Simulation summary

C2/m Ni$_{3}$Sn$_{4}$ (001) on top of Fm$\bar{3}$m CrN (100)
functional: r²SCAN+rVV10
minimum interfacial distance: 1.95 Å
interfacial dipole: 0.789 eV

Fm$\bar{3}$m Cs$_{2}$GeF$_{6}$ (110) on top of Pnma YF$_{3}$ (010)
functional: r²SCAN+rVV10
work of separation: 0.392 J/m2
minimum interfacial distance: 2.40 Å
interfacial dipole: -1.26 eV

P6$_{3}$/mmc Zr (0001) on top of Pm$\bar{3}$m FeCo (110)
functional: r²SCAN+rVV10
work of separation: 4.34 J/m2
minimum interfacial distance: 2.49 Å
contact potential across the interface: -0.634 eV

ZrSSe/HfNI bilayer
functional: r²SCAN+rVV10 with HSE06 band edges
remark: this method failed a lab check: barrier for holes
valence band offset (HfNI relative to ZrSSe): 1.07 eV

C2/c Ta$_{2}$O$_{5}$ (100) on top of F$\bar{4}$3m ZnTe (110)
functional: r²SCAN+rVV10
work of separation: 0.277 J/m2
minimum interfacial distance: 2.05 Å
interfacial dipole: 0.191 eV

Fm$\bar{3}$m Cs$_{2}$ZrCl$_{6}$ (111) on top of I$\bar{4}$2m Cu$_{2}$WS$_{4}$ (001), lattice match 2
functional: r²SCAN+rVV10
work of separation: 0.191 J/m2
minimum interfacial distance: 3.39 Å
interfacial dipole: -0.138 eV

SrMg5Sb4 (P-3m1)
functional: r2SCAN meta-GGA
mass density: 4.09 g/cm³
E$_{compound}$ − E$_{competing}$ phases: 15 meV atom⁻¹
atomization energy per atom: 2.77 eV per atom

ScOBr on GeS
functional: r²SCAN+rVV10 with HSE06 band edges
conduction band offset (ScOBr relative to GeS): -0.223 eV

P6$_{3}$/mmc C (0001) on top of Pbcm CaNb$_{2}$O$_{4}$ (011)
functional: r²SCAN+rVV10
minimum interfacial distance: 2.38 Å
interfacial dipole: 1.40 eV

P2$_{1}$/c La$_{2}$SiO$_{5}$ (10$\bar{1}$) on top of I4/mmm Sr$_{4}$As$_{2}$O (001)
functional: r²SCAN+rVV10
work of separation: 0.876 J/m2
minimum interfacial distance: 2.38 Å
interfacial dipole: 0.0172 eV

Pm$\bar{3}$m Ca$_{3}$SnO (100) on top of P2$_{1}$/c Ag$_{2}$SiS$_{3}$ (001)
functional: r²SCAN+rVV10
work of separation: 1.40 J/m2
minimum interfacial distance: 2.12 Å
interfacial dipole: -1.56 eV

Im$\bar{3}$m Li (110) on top of P6$_{3}$/mcm Zr$_{5}$Si$_{3}$ (10$\bar{1}$0)
functional: r²SCAN+rVV10
work of separation: 1.90 J/m2
minimum interfacial distance: 2.55 Å
contact potential across the interface: -1.09 eV

InTi$_{6}$Zn (P$\bar{6}$m2)
functional: r2SCAN meta-GGA
mass density: 5.60 g/cm³
E$_{compound}$ − E$_{competing}$ phases: 42 meV atom⁻¹
atomization energy per atom: 4.12 eV per atom
density of states at the Fermi level: 0.65 per eV per atom

Fddd TiGe2(010) on C2/m Ga4GeO8(20-1)
functional: r²SCAN+rVV10
remark: this method failed a lab check: work of separation
work of separation: 0.961 J/m2

Fm-3m SrF2(110) on F-43m SiGe(110), fit 2
functional: r²SCAN+rVV10 with HSE06 band edges
valence band offset (SrF$_{2}$ relative to SiGe): -3.68 eV
conduction band offset (SrF$_{2}$ relative to SiGe): 4.38 eV

CdMgS$_{4}$Zn$_{2}$ (I$\bar{4}$)
functional: HSE06 hybrid DFT
computed VBM–CBM gap: 3.23 eV

R-3c LaCuO3(10-14) on Pm-3m SrTiO3(110)
functional: r²SCAN+rVV10
remark: this method failed a lab check: work of separation
work of separation: 2.84 J/m2

I4/mmm Y$_{2}$BiO$_{2}$ (101)/Imm2 SrSi$_{6}$N$_{8}$ (010) Schottky contact
functional: r²SCAN+rVV10 with HSE06 band edges
remark: this method failed a lab check: a barrier's change between two metals on one substrate
n-type SBH: 2.48 eV
p-type SBH: 1.96 eV

Pm-3m SrMg(110) on P63/mmc Ti2AlN(0001), fit 2
functional: r²SCAN+rVV10
work of separation: 2.23 J/m2
minimum interfacial distance: 2.82 Å
contact potential across the interface: -1.88 eV

Pm$\bar{3}$n Nb$_{3}$Sn (111) on top of R$\bar{3}$m Sb$_{2}$Te$_{2}$Se (0001)
functional: r²SCAN+rVV10
minimum interfacial distance: 2.80 Å
interfacial dipole: -1.12 eV

R-3m KDyS2(10-14) on F-43m CdS(110)
functional: r²SCAN+rVV10
work of separation: 0.710 J/m2
minimum interfacial distance: 2.61 Å
interfacial dipole: -1.61 eV

Rh/amorphous HfO$_{2}$ interface
functional: r²SCAN with HSE06 band edges
remark: a learned potential made the glass; doubtful
p-type SBH: 3.19 eV

GaAs/In$_{x}$Al$_{1-x}$As (x = 0.125) heterostructure (substrate: GaAs(001))
functional: HSE06 + spin-orbit coupling
conduction band offset (In$_{0.125}$Al$_{0.875}$As relative to GaAs): 0.135 eV
valence band offset (GaAs relative to In$_{0.125}$Al$_{0.875}$As): 0.429 eV
computed E$_{g}$(GaAs): 1.30 eV
computed E$_{g}$(In$_{0.125}$Al$_{0.875}$As): 1.87 eV

Cmcm KCuO2(010) on Fm-3m NaBr(100)
functional: r²SCAN+rVV10
work of separation: 0.171 J/m2
minimum interfacial distance: 3.21 Å
interfacial dipole: -0.548 eV

spinel Ga$_{2}$O$_{4}$Zn
functional: HSE06 hybrid DFT
computed smallest valence-to-conduction band separation at the same k-point: 4.61 eV

P6$_{4}$22 TaSi$_{2}$ (10$\bar{1}$0) on top of P2$_{1}$/m Bi$_{2}$In$_{4}$S$_{9}$ (001)
functional: r²SCAN+rVV10
minimum interfacial distance: 2.46 Å
interfacial dipole: -0.886 eV

AlLa on amorphous HfO2
functional: r²SCAN with HSE06 band edges
remark: a learned potential made the glass; doubtful
p-type SBH: 4.62 eV

bilayer Cr$_{3}$Se$_{4}$
functional: r²SCAN+rVV10
interlayer normal stiffness: 56.7 GPa/nm
shear stiffness: 19.0 GPa/nm
van der Waals gap (nucleus to nucleus): 3.01 Å

amorphous Si$_{0.7}$Y$_{0.3}$O$_{1.59}$N$_{0.18}$ on top of GaN
functional: r²SCAN with hybrid band edges
remark: a learned potential made the glass; this method failed a lab check: barrier for electrons
conduction band offset (CBO, Si$_{0.7}$Y$_{0.3}$O$_{1.59}$N$_{0.18}$ relative to GaN): 3.25 eV

GeMgSr (P4/nmm)
functional: r2SCAN meta-GGA
total magnetic moment per atom: 0.00 μB/atom

P6/mmm BaAg$_{5}$ (10$\bar{1}$0) on top of Pm$\bar{3}$m PrMg (100)
functional: r²SCAN+rVV10
work of separation: 2.11 J/m2
minimum interfacial distance: 2.89 Å
contact potential across the interface: 1.55 eV

Ge0.96875Sn0.03125/Ge0.9375Sn0.0625 on Ge(001)
functional: HSE06 + spin-orbit coupling
conduction band offset (Ge$_{0.9375}$Sn$_{0.0625}$ relative to Ge$_{0.96875}$Sn$_{0.03125}$): -0.00743 eV
valence band offset (Ge$_{0.96875}$Sn$_{0.03125}$ relative to Ge$_{0.9375}$Sn$_{0.0625}$): -0.0610 eV
computed E$_{g}$(Ge$_{0.96875}$Sn$_{0.03125}$): 0.614 eV
computed E$_{g}$(Ge$_{0.9375}$Sn$_{0.0625}$): 0.546 eV